First-principles data

According to r2SCAN, ZnO (P63mc) (wurtzite structure, in shear on (11-20) along [0001], other stresses relaxed) (remark: past the first instability in r2SCAN) has a length of the most stretched Zn–O bond at 28% shear strain of 2.002 Å, a length of the most stretched Zn–O bond at 29.4% shear strain of 2.006 Å, a length of the most stretched Zn–O bond at 31.5% shear strain of 2.012 Å and a length of the most stretched Zn–O bond at 35% shear strain of 2.027 Å. According to ωB97X-D3(BJ), gaseous SiOCl⁺ (singlet, cation of: chlorooxosilicon) has a r(Si-O) of 1.487 Å, a r(Si-Cl) of 1.916 Å and a ∠Cl–Si–O of 180 degrees. According to harmonic transition-state theory on optB88-vdW//rev-vdW-DF2, the loss of one H atom from adsorbed CH2F2 to the Ir(211) surface, leaving CHF2* and H* (remark: the same calculation in rev-vdW-DF2 missed its lab check on barriers) has a log10 k_f(200 °C) in s⁻¹ of 8.0, a log10 k_f(300 °C) in s⁻¹ of 8.7, a log10 k_f(400 °C) in s⁻¹ of 9.1, a log10 of the backward rate constant in site⁻¹ s⁻¹ at 300 °C and unit coverages of 1.9 and a common logarithm of the reaction probability per molecule striking the surface from the gas at 300 °C of -3.5. According to LAK on r2SCAN geometries, a Ga atom (bonded to 4 O at 1.82 to 1.90 Å) (the lower in coupling of 2 such) in amorphous In-Ga oxide (In:Ga = 1:2) (defect-free, quenched sample 2) (remark: such values missed their lab check; a learned potential made the glass) has a ⁷¹Ga NMR quadrupolar coupling parameter C_Q of -16.4 MHz. At the rev-vdW-DF2 level, one niobium atom incorporated on the nickel sublattice of NiSi2 at 0.7 Å below the silicon-terminated (111) face (remark: this method missed its lab check on pure metals) shows an incorporation energy of Nb in place of Ni with respect to crystalline Nb and ferromagnetic crystalline Ni of 1.50 eV. According to ωB97M-V//r2SCAN+rVV10, the reaction Ni* + F* + CH4(g) → Ni(CH3)* + HF(g) at a top Ni atom (originally bonded to 5 F) on NiF2(110) facet (1.20 nm² supercell) (remark: not checked against measurements) has a reaction energy for uptake of the ligand of 2.33 eV. According to rev-vdW-DF2//r2SCAN+rVV10, the reaction 1/2 F2(g) → F(surface) on initially bare Si(100), with buckled dimers (p(2×2)), after adsorbing 3.4 F per nm² (1.18 nm² cell) (remark: r2SCAN+rVV10 missed its lab check on metals) has a coverage-averaged reaction energy, 0 → this coverage of -4.59 eV and an average reaction energy from 1.7 per nm² to this coverage of -4.60 eV. At the optB88-vdW//rev-vdW-DF2 level, SiF2 on the mixed cobalt/silicon-terminated CoSi2 (110) surface (remark: the same calculation in rev-vdW-DF2 missed its lab check on binding energies) shows a ΔG_ads (harmonic approximation, 200 °C, 10 Pa) of -0.61 eV, a ΔG_ads (harmonic approximation, 300 °C, 10 Pa) of -0.36 eV and a ΔG_ads (harmonic approximation, 400 °C, 10 Pa) of -0.12 eV. At the HSE06 level, amorphous indium gallium zinc oxide (In:Ga:Zn = 1:3:6 in atomic ratio) with interstitial hydrogen (number of atoms: 154, sample index: 7) (remark: a learned potential made the glass; the activation energy is too high, to judge by measurements) shows a long-range migration enthalpy E_m from the ground-state site, q = +1 of 1.20 eV. According to r2SCAN-D4//ωB97X-D3(BJ), the gas-phase dissociative ionization e⁻ + NbF2Cl2 → NbF2Cl + Cl⁺ + 2 e⁻ (remark: not checked against measurements) has a 0 K thermochemical threshold energy of 17.26 eV. At the DLPNO-CCSD(T)/CBS//B3LYP-D4 plus ωB97M-V/SMD solvation level, the aqueous cleavage of the Si-C bond of Si(CH3)2(OH)-CH3 (a cluster model of a low-k organosilicate) by acid hydrolysis with H3O⁺ (3 further explicit waters, etchant at 1 mol/L, dissociative path) (remark: this method missed its lab check; probably too high, as the hydronium must stay beside the bond) shows a maximum Gibbs energy rise from the reactants or any minimum to a later transition state at 25 °C of 169.7 kJ mol⁻¹ and a log10 of the pseudo-first-order Eyring rate constant per bond in s⁻¹ at 25 °C and 1 mol/L etchant of -16.9. According to DD-PBE0 on HSE06 geometries, interstitial F next to interstitial H in monoclinic ZrO2 (P21/c) (charge +1, spin 1/2, about C1 symmetry, nucleus: Zr with 7 O at 2.06 to 2.27 Å, 3.06 Å from the atom with the most spin) (remark: the isotropic part is numerically unsure by about 3 MHz; the isotropic part lacks core polarization) has an isotropic hyperfine parameter a for zirconium-91 of 3.69 MHz. According to LAK on r2SCAN geometries, an O atom (bonded to 2 In and 2 Zn at 1.87 to 2.40 Å) in indium zinc oxide (amorphous, 1 In per 1 Zn) (melt-quench model no. 1, without defects) (remark: such values missed their lab check; a learned potential made the glass) has a nuclear quadrupole coupling constant C_Q of ¹⁷O of -1.73 MHz. According to RPBE, Mn migration along the N-terminated Cu(111)/TiN(111) coincidence interface (4:3 supercell match, relative rotation 30°, with the strain (-2.4% and -2.4%) applied to TiN) (remark: the same calculation in r2SCAN missed its lab check; an idealized interface) has a substitutional Mn energy relative to the most stable Mn site there of 0.00 eV and an energy of the Mn–vacancy complex on Cu sites above the most stable Mn configuration there of 0.05 eV. At the HSE06 (partly with r2SCAN force constants) + T-matrix and Boltzmann transport level, Bi_Si in 4H-SiC (P6_3mc, #186) (polytype 4H, site Si_h, q = +1, N_def = 1E20 cm^-3, T = 300 K, BTE-RTA, carrier scattering excluded) (remark: the same calculation in r2SCAN missed its lab check on dopants that give free carriers; the defect's scattering is probably a little low; from a small supercell, whose images affect the defect strongly) shows a frequency at which the cumulative κ_L reaches 50% of its total of 6.6 THz and a phonon mean-free-path threshold below which 50% of heat conduction occurs of 80 nm. According to RPBE//rev-vdW-DF2, a (10-13) slab of VSi2 (P6_222, #180) (outer planes as cut: Si2/V/Si2/Si at depths of 0.0/0.3/0.6/0.9 Å) (remark: not checked against measurements) has a work function φ of 4.29 eV. When VSi2 (P6222) is measured, the work function is 3.2 eV (298 K).